DFT results

Q: What does a mean-field microkinetic model on RPBE//rev-vdW-DF2 (worse than guessing on published processes) give for AB-type thermal ALD of NiSi on the Ni/Si-terminated (111) face of NiSi (A = CpNi(allyl), B = Si3H8) (doses: 10 Pa for 2 s then 100 Pa for 10 s, with 5 s purges) (remark: this model missed its lab check; the model has no sink for the precursor's carbon, so any that stays limits growth; no growth of NiSi, with solid C favoured; that may be false, as this functional puts deposition too far uphill; not yet steady)?
A: The net growth per cycle (GPC) of Ni at 200 °C is 0.00 atoms/nm², the net growth per cycle (GPC) of Si at 200 °C is 0.00 atoms/nm², the net growth per cycle (GPC) of Ni at 300 °C is 0.070 atoms/nm² and the net growth per cycle (GPC) of Si at 300 °C is 0.14 atoms/nm².

Task: estimate the a mean-field microkinetic model on optB88-vdW//rev-vdW-DF2 (worse than guessing on published processes) result for thermal ALD of Ni2Si on Ni-terminated δ-Ni2Si(100) (axes b < a < c) from NiCl2, then SiH2Cl2 (doses: 10 Pa for 2 s then 100 Pa for 10 s, with 5 s purges) (remark: this model missed its lab check; growth from the precursor alone may be false; some by-products' volatility is assumed; saturation is unsure, as dense layers rebuild the surface; unlimited, CVD-like growth from an endless supply of gas, off the film's composition, with solid NiCl2 favoured; the amount may depend on the film's assumed reach).
Answer: net growth per cycle (GPC) of Ni at 300 °C 46 atoms/nm² and net growth per cycle (GPC) of Si at 300 °C 91 atoms/nm²